Calculated properties

amorphous Ga-Zn-O with Ga:Zn = 1:5, O atom (bonded to 1 Ga and 3 Zn; 2.46 Å from the defect) at interstitial H (charge -1; as H on metal; nearest metals Zn at 1.6 Å, Ga at 1.7 Å, Ga at 3.1 Å, Zn at 3.2 Å and Zn at 3.4 Å) by HSE06 on r2SCAN geometries (remark: such values missed their lab check; a learned potential made the glass; usually not the lowest form at this charge) => oxygen-17 quadrupolar coupling C_Q -2.35 MHz
CO-covered Al-terminated NiAl(100), periodic surface cell of 1.0 square nanometres by r2SCAN+rVV10//rev-vdW-DF2 (remark: not checked against measurements; at best metastable in rev-vdW-DF2; a forced packing, past saturation) => integral adsorption energy per adsorbate at 14.1 nm⁻² (negative if bound) -0.72 eV, integral adsorption energy per adsorbate at 16.1 nm⁻² (negative if bound) -0.43 eV
zinc-blende GeSi, O substitutional on Ge, ordered model, defect charge -1, 1 unpaired electron, O moved off site as if an interstitial adjacent to a vacancy, carriers not scattering phonons by r2SCAN + T-matrix and Boltzmann transport (remark: this method missed its lab check on dopants that give free carriers; leaves out scattering by the defect's spin or reorientation; the real, disordered material conducts heat much less well) => lattice heat conductivity for 1 × 10¹⁷ defects per cubic centimetre at 300 K 127 W/m-K, κ_ph (T = 300 K, n_def = 1 × 10¹⁸ cm⁻³) 119 W/m-K, lattice thermal conductivity at 300 K for a defect concentration of 1 × 10¹⁹ cm⁻³ 81.9 W/m-K, κ_ph (T = 300 K, N_def = 1 × 10²⁰ cm⁻³) 33.0 W/m-K
rutile SnO2 (space group P42/mnm), Ag on Sn's site, net spin 0 μB at charge +1 and 1 μB at charge 0 by HISS (remark: a lower electronic state was found; such values missed their lab check) => spectral width of the emission at T = 0 K (e⁻ capture, initial q = +1) 0.53 eV
one Li atom on free-standing pristine graphene, at 2% biaxial tension by RPBE on r2SCAN+rVV10 geometries (remark: the same calculation in r2SCAN+rVV10 missed its lab check) => adsorption energy at the most stable site, relative to the isolated atom (positive = bound) 1.22 eV, saddle-point energy for permeation relative to the free atom 5.54 eV
interfacial Ni at coincident Ru(0001)/3C-SiC(111) (Si-terminated), area per solute 0.76 nm², supercell with 4:3 surface cells, rotation angle 30°, in-plane strains in SiC of 1.4% and 1.4% by DFT (r2SCAN) (remark: this method missed its lab check; an idealized interface, with no sites tried inside the SiC; includes a transfer of charge that parted faces wouldn't have) => free-surface minus interface segregation energy per solute atom (Rice-Wang, negative = embrittling), with the solute on the SiC fracture surface 0.33 eV, solute-induced change in the work of separation per unit area, with the solute left on the SiC fracture surface 0.07 J m-2
4H-SiC, H in an interstitial position neighboring an As substitutional on Si, cubic-like Si lattice site (k), N↑ − N↓ = 1 at charge +1 and 0 at charge 0 (moments in μB), local-minimum but not lowest-energy structure at charge 0 by DD-r2SCAN (remark: one charge is never the lowest (negative U); such values missed their lab check) => lattice relaxation energy in charge state +1, starting from the relaxed structure of charge state 0 0.62 eV, dimensionless Huang–Rhys coupling constant S for the defect relaxing in charge state +1 from its charge 0 geometry 12, effective phonon energy at charge +1, +1/0 configuration coordinate 48 meV, lattice relaxation energy in charge state 0, starting from the relaxed structure of charge state +1 0.63 eV, dimensionless Huang–Rhys coupling constant S for the defect relaxing in charge state 0 from its charge +1 geometry 11, effective phonon energy at charge 0, +1/0 configuration coordinate 50 meV
P in place of an interfacial Ru atom in the RuAl(110)/Ti(0001) coincidence cell, substitution on the most open Ru site at one solute atom per 1.26 nm², 10:18 surface-cell supercell, twisted 5.3°, Ti strained by -2.2% and -4.2% by DFT (r2SCAN) (remark: not checked against measurements; an idealized interface, with no sites tried inside the Ti) => segregation energy relative to a substitutional site in bulk RuAl (negative = favorable segregation) -0.18 eV
tetragonal NbAl3 (space group I4/mmm, #139), Ag substitutional on Nb by PBEsol on r2SCAN geometries (remark: not checked against measurements) => heat of solution of silver (references: bulk Ag and bulk Nb) 2.31 eV
Si, substitutional Pt dopant neighboring a substitutional C dopant, ground-state structure at each charge state q by DFT (r2SCAN) => relaxation volume of the defect with charge 0 -27.6 Å^3, rate of change of formation energy with (001) in-plane biaxial tensile strain at charge 0 211 meV/%, lowest slope of formation energy vs. tensile strain among defect orientations, uniaxial stress along [110], charge 0 34 meV/%, dE_f/dε for uniaxial stress ∥ [110] (ε > 0 in tension, q = 0, max. over orientations) 164 meV/%
2H-MoTe2, Pt substitutional on Mo, chemical potentials referenced to the elemental phases by hybrid DFT (HSE06) (remark: a hybrid suits this metal reservoir poorly; not checked against measurements) => defect formation energy with E_F halfway between the VBM and CBM 1.52 eV, most stable charge state with the Fermi level at midgap 0.00 e, formation energy at the VBM for charge state +1 1.34 eV, formation energy at the VBM for charge state 0 1.52 eV, formation energy at the VBM for charge state -1 2.34 eV, formation energy at the VBM for charge state -2 3.40 eV
cubic CoSi2 (space group Fm-3m, #225), O in an interstitial position, displacing one Co atom from its lattice site by DFT (r2SCAN) (remark: another form may be the real one; another form has nearly the same energy) => displacement of the O atom from the nearest ideal Co lattice site 0.97 Å
Ru(0001) with no preadsorbed species, band of the skeletal bend at Si bonded to three C and three Ru (mixed with the symmetric Ru-Si stretch of Si bonded to three C and three Ru; Ru-C stretch of CH3 bonded to Ru and Si; one mode per cell) at the reacting site after the step SiHMe3 → SiMe3* + H*, slab model with a cell area of 1.0 nm² by DFT-PBEsol (remark: such values missed their lab check in r2SCAN+rVV10; the product may have lower forms) => harmonic frequency 333 cm-1
GaN, Be in an interstitial position neighboring a Mn substitutional on Ga, charge +2, spin 2, about Cs symmetry, nucleus: Ga with 4 N at 1.93 to 1.97 Å, 3.2 Å from the atom with the most spin, mean of 2 alike by hybrid DFT (HSE06) => C_Q(⁶⁹Ga) 8.65 MHz, asymmetry parameter of the electric-field-gradient (EFG) tensor 0.80, site spin magnetisation (Voronoi-cell integration) 0.009 electrons, spin-up minus spin-down s occupation in the atom's PAW sphere 0.004 electrons, net p-electron spin within the atom's projector augmented-wave sphere 0.007 electrons
glassy Hf2Si2O5N2, reaction Si-O + HBr → Si-Br + H-O of one molecule with one Si-O bond, at one 1.6 Å bond picked for a low transition state and for a low product, with the attacked Si bonded to 3 O and 1 N, and the leaving O to 1 Si and 1 Hf at an angle of 137° to the bond by r2SCAN on r2SCAN+rVV10 geometries (remark: the same calculation in r2SCAN+rVV10 missed its lab check on reaction energies; a learned potential made the glass; other bonds change too; the search is unsure in glasses with a metal; the attacked bond doesn't fully break) => reaction energy relative to the gas-phase molecule and the pristine glass (negative = exothermic) 0.44 eV
amorphous In-Zn-O with In:Zn = 1:3, metal with a share of the trapped electrons at an O vacancy (charge 0) by LAK on r2SCAN geometries (remark: such values missed their lab check, which had only other elements; a learned potential made the glass; most sites may ionize in a larger cell; some sites include a lasting rearrangement of the glass) => mean abs(C_Q) of ¹¹⁵In over 23 sites where the atom is In 216 MHz, lower end of the range of ¹¹⁵In C_Q magnitudes at 23 indium sites 117 MHz, maximum magnitude of the ¹¹⁵In quadrupolar coupling constant C_Q over 23 In sites 298 MHz, spread (1 s.d.) in the absolute value of the nuclear quadrupole coupling constant C_Q of ¹¹⁵In among 23 sites where the atom is indium 53 MHz, average magnitude of C_Q = e²qQ/h for ¹¹⁵In over the 3 sites with In–O coordination number 3 275 MHz, average magnitude of C_Q = e²qQ/h for ¹¹⁵In over the 15 sites with In–O coordination number 4 203 MHz
a shorted capacitor of polar (Pca21) ZrO2 (001) between C-ended TiC(111) electrodes, 8 cation planes thick, rock-salt TiC strained to fit the film, single domain, polarization counted from cubic fluorite, polarity named as it started, planes counted from the interface that the polarization points away from by r2SCAN+rVV10 (remark: not checked against measurements; the film didn't stay uniform, so its phase and any polarization are only the starting ones; an electrode reconstructed; an interface reacted) => DOS(E_F) of cation plane 7 0.0046 per eV per cation, DOS(E_F) of cation plane 8 0.063 per eV per cation
MgAl2O4 spinel, Au in an interstitial position by r2SCAN with HSE06 band edges (remark: a lower state may be missing) => E_ZPL (hole capture, initial charge -1) 5.03 eV, reorganization energy for hole capture by the q = -1 defect 1.35 eV, mean phonon energy of the q → q + 1 hole-capture transition with q = -1 70 meV, classical energy barrier for hole capture by multiphonon emission at charge -1 2.51 eV, emission bandwidth at 300 K for hole capture by a center of charge -1 0.77 eV
zinc-blende CdTe (space group F-43m), interstitial P by hybrid DFT (HSE06) (remark: a lower state may be missing; a charge may not be stable; a further charge may be stable; this method missed its lab check) => highest stable charge q 3 e
reaction HfCp2Cl2* + SiCl3* → HfCp2Cl* + SiCl4* on Si-terminated HfSi(210) (axes b < c < a) by harmonic transition-state theory on r2SCAN+rVV10//rev-vdW-DF2 (remark: the same calculation in rev-vdW-DF2 missed its lab check on barriers; only an estimate, as no saddle converged; further bonds break past the saddle) => log10(k_f/s⁻¹) at 200 °C, per site at unit coverages -10.2, log10(k_f/s⁻¹) at 300 °C, per site at unit coverages -6.0, log10(k_f/s⁻¹) at 400 °C, per site at unit coverages -3.1
OSG network (SiCOH) of composition Si32C16O48H32 whose bridging units are 25% CH2, reaction Si-C + H2S → Si-SH + H-C of one molecule with one Si-C bond, attack at the Si of one SiO3C1 unit, 1.84 Å bond taken as typical, leaving C attached to 2 H and 2 Si at 110°, 110° and 110° to this bond by r2SCAN on r2SCAN+rVV10 geometries (remark: the same calculation in r2SCAN+rVV10 missed its lab check on reaction energies; the glass is a bond-switching model) => reaction energy relative to the gas-phase molecule and the pristine glass (negative = exothermic) 1.00 eV
unpassivated GaSb(110) surface, etch step Br2(g) → 2 Br (each on 1 Ga) (Br2 breaking its Br-Br bond), lateral cell size: 1.58 nm² by r2SCAN+rVV10 (remark: not checked against measurements) => reaction energy from separated reactants to product -2.88 eV
bilayer of a-Al2O3 on top of a-In3GaZn2O8, O atom (bonded to 2 Al at 1.73 to 1.74 Å with an angle of 138°; 4.9 Å from the defect's centre; 1.8 Å into the amorphous Al2O3 from the interface) at an O vacancy (charge +2; 2.8 Å into the amorphous In3GaZn2O8 from the interface) in a stack by r2SCAN ΔSCF on HSE06 geometries (remark: atoms' shifts narrowly missed their lab check; one small model of the interface; includes a wider rearrangement of the stack; atoms move off their sites) => O 1s core-level shift with respect to the mean binding energy in the interior of a-Al2O3 without the defect -0.45 eV
homogeneous gas reaction in which RuCl2(CO)2 oxidatively adds CH4 to afford RuH(CH3)Cl2(CO)2 by r2SCAN-D4//ωB97X-D3(BJ) (remark: the same calculation in ωB97M-V missed its lab check on activation energies; a lower saddle may exist) => singlet TS enthalpy at 298 K with respect to the isolated reactants (step 1 of 2) 17.0 kJ/mol
Si3N4, recoiling N atom, β-Si3N4 structure, on a threefold axis, bonded to 3 Si, 182-atom cell at 0 K, kicked about 3° off [10-10], 6° from pointing at a bonded neighbour, on a line that passes 0.2 Å from the Si atom 1.7 Å ahead, one trajectory after a recoil of 46.9 eV by RPBE on r2SCAN geometries (remark: not checked against measurements) => trajectory's peak potential energy above that of the defect-free crystal 34.68 eV
otherwise bare GaN(10-10), reaction CH3* + H* → CH4(g) (recombinative desorption) at two bonded surface atoms (In-CH3 and N-H), 1.32 nm² simulation cell by ωB97M-V//r2SCAN+rVV10 (remark: r2SCAN+rVV10 missed its lab check on barriers) => activation barrier 2.89 eV, reverse barrier from the adsorbed products 1.14 eV
hexagonal Co (space group P6_3/mmc, #194), [-12-10] step on the (10-10) surface, (30-31) vicinal slab, no reconstruction, step height 1 layer, terrace width 11.9 Å, short first interlayer spacing on the terrace, lowest-energy step-edge termination (PBEsol), minimum coordination number 8 at Co by RPBE on rescaled PBEsol geometries (remark: the same calculation in r2SCAN+rVV10 missed its lab check) => E_step per period along the step 268 meV, E_step per unit length 106.5 meV/Å
reaction Ir(C2H4)2(Cp)* → Ir(cyclo[CCHCHCHCH])(C2H4)2* + H* on Ir(211) precovered with 7.7 NH per nm², periodic surface cell of 1.82 square nanometres by harmonic transition-state theory on r2SCAN+rVV10//rev-vdW-DF2 (remark: the same calculation in rev-vdW-DF2 missed its lab check on clean surfaces' barriers; an adsorbate's ring lies on the surface, and has nearly left its metal; may be too fast, as any rise to the separated fragments isn't counted) => log10 of the forward rate coefficient in s⁻¹ at 200 °C 3.5, log10 of the forward rate coefficient in s⁻¹ at 300 °C 5.5, log10 of the forward rate coefficient in s⁻¹ at 400 °C 7.0
Si–Si bond cleavage in the silicon cluster model SiF3-SiH3 by HF2⁻ in the presence of NH4⁺ in aqueous solution, associative route in 1 M pre-associated etchant with 3 extra explicit solvent waters by ωB97M-V/C-PCM//B3LYP-D4 (remark: this method missed its lab check) => Gibbs energy of activation for TS1 measured from the separated reactants (Si-F formation and H transfer, 25 °C) 22.3 kJ/mol, free energy of intermediate 1 (adduct) at 25 °C with respect to the separated reactants -4.7 kJ/mol, ΔG(separated reactants → TS2) for Si–F bond formation with transfer of H at 25 °C 22.3 kJ/mol, Gibbs free energy change from the separated reactants to the second intermediate, an adduct, at 25 °C 14.5 kJ/mol, Gibbs energy of the third transition state relative to the separated reactants (Si-Si breaks and H transfer, 25 °C) 63.0 kJ/mol, ΔG of the product complex vs. separated reactants (25 °C) -148.8 kJ/mol
bixbyite Sc2O3, Co in an interstitial position, best-case growth conditions for incorporation, μ_Co = 0 eV with the elemental standard state as zero by r2SCAN with HSE06 band edges (remark: a lower state may be missing; an unsure finite-size correction; not checked against measurements) => formation energy at the VBM for charge state +4 -4.57 eV
nitrided 4H-SiC/SiO2 stack with (0001) and (000-1) interfaces, Si atom (bonded to 1 H at 1.71 Å and 3 C at 1.83 to 1.85 Å; bonded to the added H; 0.9 Å into the 4H-SiC from the interface at the Si face (0001) of 4H-SiC) at an O vacancy with added H (charge +1; 0.8 Å into the amorphous SiO2 from the interface at the Si face (0001) of 4H-SiC) in a stack by r2SCAN ΔSCF on HSE06 geometries (remark: atoms' shifts narrowly missed their lab check; one small model of the interface; a lower structure may be missing; the frozen core made Si's shifts 12% too large in test molecules) => Si 2p core-level shift relative to the mean binding energy inside defect-free 4H-SiC 1.16 eV
Mo2N (space group I41/amd), Sb on Mo's site by optB86b-vdW on r2SCAN geometries (remark: not checked against measurements; the host's order may not be its lowest; the perfect host can distort, which makes this less sure) => heat of solution of antimony (references: bulk Sb and bulk Mo) 2.78 eV